Simulation summary

When RbMnCr2O8 (P-1, no. 2) is calculated with r2SCAN+U, the magnetic moment is 0.00 μ_B/atom.
We ran r2SCAN meta-GGA on LaCuGe (P6_3/mmc, no. 194) and found that its L* is 71, its CIE 1976 a* coordinate is 5, its b* value is 2 and its CIELAB chroma is 5.
We ran r2SCAN meta-GGA on MnFe2Pd9 (P4/mmm) and found that its D(EF) is 0.59 per eV per atom.
We ran r2SCAN meta-GGA on Li8CrS6 (P6_3cm, no. 185) and found that its dNN(Cr–S) is 2.17 Å and its dNN(Li–S) is 2.42 Å.
When La3Rh2(CN)2N (I4/mmm, no. 139) is calculated with r2SCAN meta-GGA, the E_form is -0.91 eV atom⁻¹.
When Y2SnF8 (C2/m, no. 12) is calculated with r2SCAN shifted to the HSE06 gap, the long-wavelength refractive index is 1.68, the high-frequency dielectric constant is 2.83, the refractive index n (λ = 589 nm) is 1.71, the Δn(λ → ∞) is 0.024, the double refraction for 589 nm light is 0.023 and the Abbe number Vd is 46.
We ran r2SCAN+U+rVV10 shifted to the HSE06 gap on VBrCl3 (P21/m) and found that its long-wavelength refractive index is 1.90, its high-frequency dielectric constant is 3.62, its refractive index n (λ = 589 nm) is 2.00, its Δn(λ → ∞) is 0.085, its double refraction for 589 nm light is 0.126 and its direct absorption onset at α = 1 μm⁻¹ is 2.91 eV.
We ran r2SCAN+U on Sr3Ni2CmO8 (Amm2, no. 38) and found that its N(EF) with SOC is 0.23 per eV per atom.
We ran r2SCAN meta-GGA on Zr2RhPd (Amm2, no. 38) and found that its interband ε2 at 3 eV is 15 and its interband ε2 at 5 eV is 11.
We ran r2SCAN+U shifted to the HSE06 gap on Mn3B7O13Br (F-43c) and found that its direct absorption onset at α = 10 μm⁻¹ is 6.75 eV, its direct absorption coefficient at 589 nm is 0.00 per μm and its ideal solar cell efficiency for a 0.5 μm thick absorber with direct absorption only is 0.0 %.
We ran r2SCAN meta-GGA on Ta5Ge (Cmmm) and found that its tantalum 5d occupation number per atom is 4.0, its band center ε_5d − EF of occupied Ta states is -1.94 eV, its germanium 4s occupation number per atom is 1.3, its band center ε_4s − EF of occupied Ge states is -9.54 eV, its germanium 4p occupation number per atom is 3.1 and its band center ε_4p − EF of occupied Ge states is -3.62 eV.
We ran r2SCAN meta-GGA on PbEuCu2F8 (I422, no. 97) and found that its N(EF) with SOC is 0.66 per eV per atom.
We ran r2SCAN meta-GGA on MoFe2Pt5 (Pbam, no. 55) and found that its molybdenum 4d occupation number per atom is 5.2, its band center ε_4d − EF of occupied Mo states is -3.11 eV, its iron 3d occupation number per atom is 6.4, its band center ε_3d − EF of occupied Fe states is -3.74 eV, its platinum 5d occupation number per atom is 8.9 and its band center ε_5d − EF of occupied Pt states is -3.86 eV.
When LiBaYCl6 (P-31c) is calculated with HSE06 hybrid DFT, the calculated Eg (direct) is 6.70 eV and the calculated band-gap energy (incl. SOC) is 6.63 eV.
We ran r2SCAN meta-GGA on tetragonal spinel LiZnNbO4 and found that its Zn quadrupolar coupling magnitude is 2.51 MHz, its highest Zn NQR frequency is 0.728 MHz, its Vzz(Nb) is -3.10 ×10²¹ V/m², its (Vxx − Vyy)/Vzz at the Nb site is 0.79, its Nb quadrupolar coupling magnitude is 24.0 MHz and its highest Nb NQR frequency is 3.79 MHz.
When BaZn5 (Pnma, no. 62) is calculated with r2SCAN meta-GGA, the barium 5p occupation number per atom is 6.0, the band center ε_5p − EF of occupied Ba states is -13.79 eV, the zinc 3d occupation number per atom is 10 and the band center ε_3d − EF of occupied Zn states is -7.45 eV.
When Pd3Zn4 (R-3m, no. 166) is calculated with r2SCAN meta-GGA, the interband ε2 at 3 eV is 7.5 and the interband ε2 at 5 eV is 4.7.
We ran r2SCAN meta-GGA on Y3Zn2Ge4 (C2/m, no. 12) and found that its ωp is 2.87 eV, its rms Fermi velocity ⟨v_F²⟩^(1/2) is 4.13 ×10⁵ m/s, its ρ·λ is 27.5 ×10⁻¹⁶ Ω m², its smallest principal plasma frequency is 2.15 eV, its Drude plasma energy (maximum over directions) is 3.28 eV and its ρλ product along the best axis is 20.9 ×10⁻¹⁶ Ω m².
When CaLa2Fe3O9 (Pnma, no. 62) is calculated with r2SCAN+U, the mean net atomic charge of Ca from Bader analysis is 1.62 e, the mean net atomic charge of La from Bader analysis is 2.16 e, the mean net atomic charge of Fe from Bader analysis is 1.91 e and the mean net atomic charge of O from Bader analysis is -1.30 e.
We ran r2SCAN meta-GGA on TiVSb (I4/mmm, no. 139) and found that its L* is 75, its CIE 1976 a* coordinate is -1, its b* value is 8 and its CIELAB chroma is 8.
We ran r2SCAN meta-GGA on CaLaRhGe2 (C2/m, no. 12) and found that its volume is 23.4 A^3/atom.
When BeNiPdO4 (Imma) is calculated with r2SCAN+U, the calculated Eg (direct) is 0.41 eV.
We ran r2SCAN+U on Cu3In2(PO4)4 (P21/c) and found that its E_form is -2.05 eV atom⁻¹.
We ran r2SCAN+U on Ca2Co3O8 (P-1, no. 2) and found that its μ_0M_s is 0.081 T.
When Tl2CrI6 (Fm-3m, no. 225) is calculated with r2SCAN+U+rVV10, the E_form is -0.50 eV atom⁻¹.
When BaO (P63/m) is calculated with HSE06 hybrid DFT, the calculated Eg (direct) is 2.62 eV and the calculated band-gap energy (incl. SOC) is 2.42 eV. Experiment gives BaO (Fm-3m) a band gap of 4.2 eV (single crystal). Experiment gives BaO (NaCl type, Fm-3m) a smallest direct gap of 3.98 eV (single crystal, 2 K, direct gap at X point).
We ran r2SCAN meta-GGA on Ca2Au6Ge (Fm-3m) and found that its real part of the dielectric function at 633 nm is -7.6 and its ε″(633 nm) is 15.
When Sc3Hf2ZrN6 (C2/m, no. 12) is calculated with r2SCAN meta-GGA, the nitrogen 2p occupation number per atom is 4.2 and the band center ε_2p − EF of occupied N states is -4.93 eV.
When Ag3SnP7 (P2_1/m, no. 11) is calculated with r2SCAN meta-GGA, the bulk modulus B0 is 73 GPa.
We ran r2SCAN meta-GGA on cristobalite-type BAsO4 (I-4) and found that its mean net atomic charge of B from Bader analysis is 2.45 e, its mean net atomic charge of As from Bader analysis is 2.92 e and its mean net atomic charge of O from Bader analysis is -1.34 e.
When K3CuTe2 (R-3c, no. 167) is calculated with r2SCAN+rVV10, the potassium 3p occupation number per atom is 6.0, the occupied K 3p band centre relative to the VBM is -13.77 eV, the copper 3d occupation number per atom is 9.8, the occupied Cu 3d band centre relative to the VBM is -1.28 eV, the tellurium 5s occupation number per atom is 1.8 and the occupied Te 5s band centre relative to the VBM is -9.70 eV.
We ran r2SCAN meta-GGA on Rb4Au3Cd (Pmm2) and found that its D(EF) is 0.30 per eV per atom.